With LDA, we obtain for the (100) surface of Zn3SSeTe (Imm2) (8.1 Å film) an ionization energy of 5.55 eV.
Calculations on a (110)-oriented CdHg2Te3 surface (#22) (6.0 Å thick film) with LDA yield an ionization energy of 5.38 eV.
With HSE06, we obtain for a (010)-oriented Cd2Mg2STe3 surface (#8) (4.4 Å thick film) an ionization energy of 6.36 eV.
Calculations on a (110)-oriented Cd4S5Sn surface (#139) (10.9 Å thick film) with r2SCAN yield an ionization energy of 4.61 eV.
Calculations on a (010)-oriented ClLuO3Se surface (#62) (10.2 Å thick film) with HSE06 yield an ionization energy of 8.28 eV.
Calculations on a sheet of TiCl2 (R3m) (1 layer) with r²SCAN+D3(BJ) yield an ionization energy of 4.37 eV.
Calculations on a (001)-oriented Na4Se4Sn surface (#114) (7.3 Å thick film) with TM yield an ionization energy of 5.72 eV.
Calculations on a (11-20)-oriented BrCaHS surface (#186) (8.7 Å thick film) with r2SCAN yield an ionization energy of 6.59 eV.